## C24H10N2Na2O18Zn4 in C2/m
r2SCAN+rVV10 results
electrons per atom (filled shells, Zn 3d): 9.9
band centre from the valence band top (filled shells, Zn 3d): -4.08 eV
electrons per atom (filled shells, C 2p): 2.5
band centre from the valence band top (filled shells, C 2p): -5.00 eV
electrons per atom (filled shells, O 2p): 4.8
band centre from the valence band top (filled shells, O 2p): -3.11 eV

## Hf$_4$SnS$_8$ in R$\bar{3}$m, no. 166
DFT (r2SCAN) results
colour CIELAB (L*): 55
colour CIELAB (a*): 1
colour CIELAB (b*): -16
colour CIELAB (C*): 16

## CaRhB$_4$ in Cmmm, no. 65
DFT (r2SCAN) results
absorption of a small sphere in water (400 to 700 nm): 11 μm²/μm³
absorption of a small sphere in water (700 to 1350 nm): 4.1 μm²/μm³

## LiAgRhF$_5$ in C2/c, no. 15
hybrid DFT (HSE06) results
calculated band gap: 3.5 eV

## UAu2I8 in P-1, No. 2
r2SCAN+rVV10 results
volume: 39 Å³/atom

## NaNi2IO6 in R3
r2SCAN+U results
mean Bader charge (Na): 0.88 e
mean Bader charge (Ni): 1.35 e
mean Bader charge (I): 3.57 e
mean Bader charge (O): -1.19 e

## La$_2$Pd$_2$O$_5$ in P4$_2$/m, no. 84
DFT (r2SCAN) results
shear modulus: 56.9 GPa
Young's modulus: 151 GPa
Poisson ratio: 0.33
density: 7.48 g/cm³
hydrostatic bulk modulus: 143 GPa
universal anisotropy index: 0.51
lab value: density 7.555 g/cm³ (powder, X-ray)

## LiMnIO$_6$ in P312, no. 149
hybrid DFT (HSE06) results
calculated least direct gap: 4.18 eV
calculated band gap with spin-orbit coupling: 3.95 eV

## SrMgCo$_2$F$_8$ in P2/m, no. 10
r2SCAN+U results
elastic constant (C44): 25.2 GPa
elastic constant (C55): 74.4 GPa
elastic constant (C66): 31.0 GPa
elastic constant (C15): 7.8 GPa
elastic constant (C25): 22.7 GPa
elastic constant (C35): 13.7 GPa

## ScIrPtZn in Pmmm
DFT (r2SCAN) results
permittivity at 633 nm (ε1): -1.2
permittivity at 633 nm (ε2): 27

## ordered La$_2$AsTe$_{0.5}$Se$_{0.5}$ in P2/m, no. 10
r2SCAN+rVV10 results
remark: metallic, and in good metals electrons carry most of the heat
bulk over shear modulus: 1.79
longitudinal sound speed: 4.38 km/s
transverse sound speed: 2.48 km/s
mean sound speed: 2.76 km/s
Debye temperature: 264 K
minimum lattice thermal conductivity: 0.54 W/(m K)

## AgCu$_3$S$_2$ in Ibam, no. 72
DFT (r2SCAN) results
mean electron effective mass: 0.25 m_e

## Ca$_4$PdAu in P4/mmm, no. 123
DFT (r2SCAN) results
interband ε2 (0.5 eV): 39
interband ε2 (0.75 eV): 31
interband ε2 (1 eV): 24
interband ε2 (1.25 eV): 29
interband ε2 (1.5 eV): 27
interband ε2 (2 eV): 12

## Ca$_4$MnFe$_3$Si$_{10}$O$_{30}$ in P1, no. 1
r2SCAN+U results
electron density of states mass: 14 m_e
effective density of conduction states at 300 K: 1.3e+21 per cm³
distance to the next conduction band of its spin: 0.73 eV
hole mass: 16 m_e
hole density of states mass: 10 m_e
effective density of valence states at 300 K: 7.9e+20 per cm³

## SrSnSb2 in I4/mcm
r2SCAN+rVV10 results
volume: 31 Å³/atom

## NaH4F5 in I41/a
DFT (r2SCAN) results
distance to the next valence band: 0.00 eV

## Ir$_2$PdZn$_9$ in P4/mmm, no. 123
DFT (r2SCAN) results
formation energy: -0.3 eV/atom

## Ag$_3$Au$_7$Al$_2$ in P$\bar{1}$, no. 2
DFT (r2SCAN) results
resistivity times mean free path along worst axis: 17.1 ×10⁻¹⁶ Ω m²

## KCeMo$_2$O$_8$ in P$\bar{3}$m1, no. 164
r2SCAN+U results
net magnetic moment: 0.1 μB/atom

## SrPd$_2$ZnGa in I$\bar{4}$m2, no. 119
DFT (r2SCAN) results
field gradient Vzz (Sr): 3.79 ×10²¹ V/m²
field gradient's asymmetry (Sr): 0.00
quadrupole coupling size (Sr): 27.9 MHz
highest NQR line (Sr): 4.65 MHz
field gradient Vzz (Pd): -4.36 ×10²¹ V/m²
field gradient's asymmetry (Pd): 0.55

## TlIBr in I4/mmm, no. 139
r2SCAN+rVV10 shifted to the HSE06 gap results
calculated onset above band gap: 0.34 eV
onset of direct absorption at 10 per μm: 2.84 eV
direct absorption at 589 nm: 0.00 per μm
efficiency of an ideal solar cell 0.5 μm thick by direct absorption: 8.2 %

## BaPb$_4$Cl$_{10}$ in R$\bar{3}$m, no. 166
r2SCAN+rVV10 results
electron density of states mass: 3.4 m_e
effective density of conduction states at 300 K: 1.6e+20 per cm³
distance to the next conduction band: 0.24 eV
hole mass: 2.3 m_e
hole density of states mass: 4.9 m_e
effective density of valence states at 300 K: 2.7e+20 per cm³

## (NH$_3$OH)Cl in P2$_1$/c, no. 14
r2SCAN+rVV10 shifted to the HSE06 gap results
onset of direct absorption at 1 per μm: 7.27 eV
calculated onset above band gap: 0.15 eV
onset of direct absorption at 10 per μm: 7.43 eV
direct absorption at 589 nm: 0.00 per μm
efficiency of an ideal solar cell 0.5 μm thick by direct absorption: 0.0 %

## YI$_3$ in R$\bar{3}$, no. 148
r2SCAN+rVV10 results
hole mass (in the ab plane): 2.5 m_e
hole mass (along c): 0.50 m_e